At the HISS level, a vacant O site with NH introduced, located close to where amorphous SiO2 meets amorphous InGaZnO4 in model 2 (at a depth of 1.3 Å in amorphous InGaZnO4 from interface 2) (remark: one site in one model; not checked against measurements) shows an E_b (positive if bound) relative to an isolated NH radical at fixed charge 0 of 4.33 eV and a binding energy relative to an isolated NH radical (positive if bound) with the Fermi level at the conduction band minimum of amorphous InGaZnO4 of 4.33 eV.